DFT results

Crystal, Space group, Functional, Result
tetragonal FeAgZn6, P4/mmm, DFT-r2SCAN, 3d orbital population per Fe atom (occupied states) 7.0; centre of gravity of the occupied Fe 3d states with respect to the Fermi energy -2.59 eV; 4d orbital population per Ag atom (occupied states) 9.8; centre of gravity of the occupied Ag 4d states with respect to the Fermi energy -5.77 eV; 3d orbital population per Zn atom (occupied states) 10; centre of gravity of the occupied Zn 3d states with respect to the Fermi energy -7.89 eV
hexagonal Ti6In2Si, P-62m, DFT-r2SCAN, 3d orbital population per Ti atom (occupied states) 2.9; centre of gravity of the occupied Ti 3d states with respect to the Fermi energy -1.23 eV; 5s orbital population per In atom (occupied states) 1.2; centre of gravity of the occupied In 5s states with respect to the Fermi energy -5.96 eV; 5p orbital population per In atom (occupied states) 2.7; centre of gravity of the occupied In 5p states with respect to the Fermi energy -2.23 eV
rhombohedral Ca2AgAtO6, R3, DFT-r2SCAN, 4d orbital population per Ag atom (occupied states) 9.7; centre of gravity of the occupied Ag 4d states with respect to the Fermi energy -2.11 eV; 6p orbital population per At atom (occupied states) 1.6; centre of gravity of the occupied At 6p states with respect to the Fermi energy -6.20 eV; 2p orbital population per O atom (occupied states) 5.0; centre of gravity of the occupied O 2p states with respect to the Fermi energy -2.72 eV
La2IrGa8, P4/mmm, DFT-r2SCAN, 4s orbital population per Ga atom (occupied states) 1.1; centre of gravity of the occupied Ga 4s states with respect to the Fermi energy -6.00 eV; 4p orbital population per Ga atom (occupied states) 1.9; centre of gravity of the occupied Ga 4p states with respect to the Fermi energy -3.17 eV
cubic HfIrPtZn, F-43m, DFT-r2SCAN, 3d orbital population per Zn atom (occupied states) 10; centre of gravity of the occupied Zn 3d states with respect to the Fermi energy -7.59 eV
triclinic In6GaSn, P-1, DFT-r2SCAN, 5s orbital population per In atom (occupied states) 1.2; centre of gravity of the occupied In 5s states with respect to the Fermi energy -4.81 eV; 5p orbital population per In atom (occupied states) 1.7; centre of gravity of the occupied In 5p states with respect to the Fermi energy -3.54 eV; 4s orbital population per Ga atom (occupied states) 1.3; centre of gravity of the occupied Ga 4s states with respect to the Fermi energy -5.32 eV
C3H4BN2Cl3, P-1, r²SCAN+rVV10, 2p orbital population per N atom (occupied states) 3.6; VBM-referenced center of mass of the occupied N 2p partial DOS -6.05 eV; 3p orbital population per Cl atom (occupied states) 5.3; VBM-referenced center of mass of the occupied Cl 3p partial DOS -1.99 eV
tetragonal BaPd2As2, I4/mmm, DFT-r2SCAN, 4p orbital population per As atom (occupied states) 3.8; centre of gravity of the occupied As 4p states with respect to the Fermi energy -3.31 eV